Calculated properties

Calculations on a (001)-oriented tetragonal FeThAsN surface (space group P4/nmm, tetragonal) with r²SCAN (remark: may be polar) yield a surface energy per unit area of 1.37 J/m2.
With r²SCAN, we obtain for the (20-3) surface of BiSc6Se3 (space group P21/m) a surface energy per unit area of 0.84 J/m2.
Calculations on a (101̄1)-oriented hexagonal Ni₆LaGe₄ surface (space group P6̄m2, hexagonal) (no spin) with r²SCAN yield a surface energy per unit area of 1.36 J/m2.
With r²SCAN, we obtain for a (111)-oriented orthorhombic Ni₃B surface (space group Pnma, orthorhombic) (no spin) a surface energy per unit area of 2.58 J/m2.
Calculations on a (011̄2)-oriented rhombohedral Lu₄Ba₃O₉ surface (space group R32, rhombohedral) with r2SCAN+rVV10 yield a surface energy per unit area of 1.13 J/m2.
Calculations on a (021)-oriented monoclinic InRh₂La₂ surface (space group C2/c, monoclinic) with r²SCAN yield a surface energy per unit area of 0.95 J/m2.
With r²SCAN, we obtain for a (213̄0)-oriented hexagonal AlAcCa surface (space group P6₃/mmc, hexagonal) a surface energy per unit area of 0.88 J/m2.
With r²SCAN, we obtain for the (0001) surface of Mo2Fe3Si (space group P63/mmc) a surface energy per unit area of 2.90 J/m2.
Calculations on a (110)-oriented tetragonal Ti₃ZrAs₂ surface (space group I4mm, tetragonal) with r²SCAN yield a surface energy per unit area of 1.76 J/m2.
Calculations on the (100) surface of Hf4O (space group P2/m) with r2SCAN+rVV10 yield a surface energy per unit area of 2.22 J/m2.
With r²SCAN, we obtain for a (100)-oriented monoclinic Ga₂Fe₅Mn₅ surface (space group Cm, monoclinic) a surface energy per unit area of 1.66 J/m2.
Calculations on the (10-10) surface of Cu17Sn2 (space group R-3m) with r²SCAN (remark: perhaps lowered by a distortion) yield a surface energy per unit area of 1.27 J/m2.
With r²SCAN, we obtain for a (100)-oriented tetragonal Zn₄MgSe₅ surface (space group I4̄, tetragonal) a surface energy per unit area of 0.55 J/m2.
Calculations on a (100)-oriented monoclinic CuSi₁₅B₈P₈ surface (space group C2, monoclinic) with r²SCAN yield a surface energy per unit area of 1.50 J/m2.
With r²SCAN, we obtain for a (101̄0)-oriented hexagonal Fe₃Y surface (space group P6₃/mmc, hexagonal) a surface energy per unit area of 1.59 J/m2.
Calculations on a (101̄0)-oriented trigonal AlInAg₂O₄ surface (space group P3̄m1, trigonal) with r²SCAN yield a surface energy per unit area of 0.58 J/m2.